Calculated properties

When nickel-site palladium (Pd$_{Ni}$) in FeCoPtNi intermetallic (space group Pmmm, No. 47) (25% Pd doping) is calculated with PW91, the density of states N(E) averaged over approximately E$_{F}$ ± 0.4 eV is 0.792 states/eV per atom, the spin polarisation in the vicinity of the Fermi level is -41.99 %, the net μ$_{spin}$ per cell is 22.05 μB and the maximum local spin moment is 2.858 μB.

We ran GGA-PBE on a neutral Hf vacancy in TiHfCN (space group R3m) (28-atom cell) and found that its density of states N(E) averaged over approximately E$_{F}$ ± 0.4 eV is 0.202 states/eV per atom.